DFT results

compound; method; remark; result
Ru(CO)(ads) → Ru(ads) + CO(ads) on Ru(0001); harmonic transition-state theory on optB88-vdW//rev-vdW-DF2; the same calculation in rev-vdW-DF2 missed its lab check on barriers; "log10 of the rate constant of the forward reaction in s⁻¹ at 200 °C 10.1; log10 of the rate constant of the forward reaction in s⁻¹ at 300 °C 10.5; log10 of the rate constant of the forward reaction in s⁻¹ at 400 °C 10.9; log10 of the reverse reaction rate per site in s⁻¹ at unit coverages and 300 °C 8.3"
CH3NH2* → CH3* + NH2* on Mo(321); harmonic transition-state theory on RPBE//rev-vdW-DF2; -; "log10 of the rate constant of the forward reaction in s⁻¹ at 200 °C 1.4; log10 of the rate constant of the forward reaction in s⁻¹ at 300 °C 3.5; log10 of the rate constant of the forward reaction in s⁻¹ at 400 °C 4.9; log10 of the reverse reaction rate per site in s⁻¹ at unit coverages and 300 °C -12.1; common logarithm of the reaction probability per molecule striking the surface from the gas at 300 °C -6.5"